DFT results

r²SCAN predicts that hexagonal FeCu3 (space group P-6m2, No. 187) has an electric field gradient Vzz at Fe of 5.38 ×10²¹ V/m² and an electric field gradient asymmetry η at the iron nucleus of 0.00.
r²SCAN predicts that TaRu3 (space group P63/mmc) has an interband contribution to ε2 at 0.5 eV of 92, an interband contribution to ε2 at 0.75 eV of 68, an interband contribution to ε2 at 1 eV of 52, an interband contribution to ε2 at 1.25 eV of 45, an interband contribution to ε2 at 1.5 eV of 44 and an interband contribution to ε2 at 2 eV of 36.
r2SCAN+rVV10 predicts that tetragonal InGa2Te4 (space group P-42m, No. 111) has a n(Te 5s) per atom summed over filled states of 1.7, a normalized first moment of the occupied Te 5s projected density of states about EF of -12.29 eV, a n(Te 5p) per atom summed over filled states of 4.2 and a normalized first moment of the occupied Te 5p projected density of states about EF of -3.84 eV.
r²SCAN gives orthorhombic Sc7Ni2S2 (space group Imm2, No. 44) (remark: metallic, and in good metals electrons carry most of the heat) a K/G of 1.93, a longitudinal wave velocity of 6.11 km/s, a transverse elastic wave velocity vt of 3.38 km/s, a mean acoustic wave velocity of 3.77 km/s, a Debye temp. of 422 K and a κph,min of 1.0 W/m·K.
r²SCAN gives NbZn2 (space group P63/mmc) an electric field gradient Vzz at Nb of -0.59 ×10²¹ V/m², an electric field gradient asymmetry η at the niobium nucleus of 0.00, a modulus of the niobium nuclear quadrupole coupling e²Qq/h of 4.56 MHz and a highest pure quadrupole resonance frequency of niobium of 0.760 MHz.
r2SCAN+rVV10 predicts that monoclinic RbZnPS4 (space group P21/m, No. 11) has a calculated min. direct gap of 2.50 eV.
r²SCAN predicts that YScZn (space group P4/nmm) has a magnetic moment of 0.00 μ_B/atom.
HSE06 gives triclinic BaSrYWO6 (space group P-1, No. 2) a largest magnitude of the magnetisation integrated over one W-centred atomic sphere of 0.41 Bohr magnetons.